Compound  Space group  Case  expt.  Theory  Remark  Maximum local spin moment [μB]
tetragonal HfMoO4  P4/mmm, no. 123  -  -  PBE0@PBE  not the ground state  1.700
trigonal MgCo3Zn4O8  P3m1, no. 156  -  -  DFT-r2SCAN  -  2.600
Ca2NiAlO5  Ima2  -  -  DFT-r2SCAN  -  1.090
tetragonal LiPdCoF6  P42nm, no. 102  -  -  PBE+U  -  2.800
H12CuSnN2O6  P-1  -  -  PBEsol+D3(BJ)  -  0.596
triclinic Li3Mn2CoO6  P1, no. 1  -  -  PBE+U  -  3.840
monoclinic LiMn2N2F2  Cm, no. 8  biaxial ε∥ = +1%, (001) plane  -  PBE+U  not the ground state  4.097
Rb2K2Mn3O5  P-1  -  -  PBE+U  -  4.520
trigonal KEuAu2As2  P-3m1, no. 164  -  -  DFT-PBEsol  -  6.437
tetragonal BaMn2Al2O6  I-42m, no. 121  -  -  DFT-r2SCAN  -  4.490
triclinic Li14MnFeO9  P1, no. 1  -  -  PBE+U  -  4.460
tetragonal BaPbRu2O6  I-42m, no. 121  -  -  DFT-HSE06  -  1.361
NaB2VO6  Pmn21  -  -  PBE+U  -  0.000
monoclinic sodium ferrite  C2/m, no. 12  -  NaFeO2 (β, Pna21): ordered moment 4.2 μB (for Fe, 290 K)  WC+U  -  4.164
rhombohedral Li4Co3TeO8  R-3m, no. 166  -  -  DFT-r2SCAN  -  2.660
Ag2NiGeO4  Pc  -  -  PBE+U  -  1.790